Computed values

- In5Te3 (Cmcm), (101) surface: r²SCAN+rVV10 surface energy 0.38 J m⁻²
- WNCl$_3$ (P$\bar{1}$): HSE06+D3 calculated band gap 2.97 eV
- HfSe$_3$ (P2$_1$/m): r²SCAN+rVV10 magnetic moment per atom 0.00 Bohr magnetons per atom
- Nb$_6$AlSb (Pm$\bar{3}$): r²SCAN density ρ 8.16 g cm⁻³, energy above the lowest-energy combination of other phases 27 meV atom⁻¹, E$_{coh}$ 5.88 eV per atom, D(E$_F$) 1.13 per eV per atom
- ScIn$_3$S$_6$ (R3): HSE calculated band gap 2.36 eV
- tetragonal TlInTe$_2$ (I4/mcm): AMSET without the carriers' screening of phonons (r²SCAN's bands fitted to HSE06's, with spin-orbit coupling) AMSET hole drift mobility at T = 600 K 16 cm² V⁻¹ s⁻¹, peak thermoelectric power factor (PF) for holes calculated with AMSET at 600 K 3.6 μW/(cm K²), S (AMSET, p = 10¹⁹ cm⁻³, T = 600 K) 298 μV K⁻¹, figure of merit zT at 600 K and optimal hole doping, using an assumed value of κ$_l$ 0.19, hole drift mobility along the second-best axis at T = 600 K from AMSET 22 cm² V⁻¹ s⁻¹, Fröhlich scattering rate for holes in the pristine material at 600 K 238.0 per ps
- Sn$_3$Se$_4$ (Pbam): HSE calculated lowest direct bandgap 0.29 eV
- Ba$_5$In$_4$Te$_4$S$_7$ (Imm2): HSE06, with r²SCAN's spin-orbit correction calculated photodiode band gap 1.98 eV